Calculations on GeAs2Te4 [R-3m] with G0W0 with spin-orbit coupling yield a computed bandgap of 0.28 eV.